Task: estimate the rVV10 result for Bi on the S site (BiS) (site 3 of 3) in Zn<sub>5</sub>S<sub>3</sub>Te<sub>2</sub> (R3m, #160) (1 in 12) (remark: doubtful: the moment doesn't fit the electron count, so bands are partly filled on this k-mesh).
Answer: total spin magnetic moment of the cell 0.558 μ_B and maximum atom-resolved spin moment 0.144 μ_B